With HSE12s, we obtain for the (010) face of Ir₃MgY₃Zn₂ (Amm2) (12.2 Å slab) (remark: doubtful: it includes the strain energy of another functional's geometry) a specific surface energy of 1.4 J/m².

With LDA, we obtain for a neutral Zn-on-Pt antisite in Pt₂ScZn₃ (P6/mmm) (36-atom supercell, referenced to the pure elements) (remark: doubtful: it includes the strain energy of another functional's geometry) a formation energy E_f of 0.9 eV.